At the RPA+ on r²SCAN's orbitals level, diffusion of interstitial Co in bixbyite In2O3 (triply positive) (remark: At the highest saddle the closed shell isn't the lowest electronic state; If the spin changes on the way, to 2 unpaired electrons, the barrier in r2SCAN in the smaller cell could be as low as 1.27 eV; If the spin changes on the way, to 4 unpaired electrons, the barrier in r2SCAN could be as low as 1.04 eV; If the spin changes on the way, to 4 unpaired electrons, the barrier in HSE06 could be as low as 0.83 eV; this method missed its lab check) shows a migration energy for three-dimensional diffusion of 1.88 eV.
According to r²SCAN, vacancy-assisted diffusion of substitutional S on As sites in zinc blende GaAs (doubly negative) (remark: this method missed its lab check) has a migration energy for three-dimensional diffusion of 3.12 eV.
According to HSE, vacancy-mediated Cs self-diffusion in CsCl-type CsCl (singly negative) (remark: not checked against measurements) has a migration barrier for the shortest hop (4.14 Å) of 0.33 eV.
According to RPA+ on HSE06's orbitals, diffusion of interstitial Ni in zircon-type HfSiO4 (net charge 0) (remark: this method missed its lab check) has a diffusion barrier along [0 0 1] of 0.13 eV.
According to HSE, diffusion of interstitial Ta in β-Si3N4 (doubly positive, unpaired electrons: 3) (remark: this method missed its lab check) has a diffusion barrier along [0 0 1] of 1.83 eV.
According to HSE, diffusion of interstitial Fe in zinc blende BN (net charge 0, unpaired electrons: 2) (remark: this method missed its lab check) has a migration energy for three-dimensional diffusion of 0.99 eV.
According to r²SCAN on a learned potential's paths, diffusion of interstitial Cr in Ta2VCr3 (R-3m, rhombohedral) (path: the easiest) has a barrier height for migration of 0.45 eV.
According to RPA+ on HSE06's orbitals, diffusion of interstitial Ga in ordered zinc blende Si0.5Ge0.5 (singly positive) has a migration energy for three-dimensional diffusion of 1.38 eV.
At the RPA+ on r²SCAN's orbitals level, diffusion of interstitial H in orthorhombic YF3 (singly negative) (remark: this method missed its lab check) shows a migration energy for three-dimensional diffusion of 0.43 eV.
At the HSE06 on a learned potential's paths level, Mg migration by the interstitial mechanism in MgCd3Te4 (P-43m) (charge: 2, path: the easiest) shows a barrier height for migration of 0.67 eV.
According to RPA+ on r²SCAN's orbitals, N migration by the vacancy mechanism in SnO2 (rutile, on O's site, paired with a vacancy of O, charge +1) (remark: this method missed its lab check) has a diffusion barrier along [0 0 1] of 1.96 eV.
At the r²SCAN level, diffusion of interstitial H in rhombohedral LiTaO3 (singly positive) (remark: this method missed its lab check) shows a diffusion barrier along [1 -1 -1] of 0.54 eV.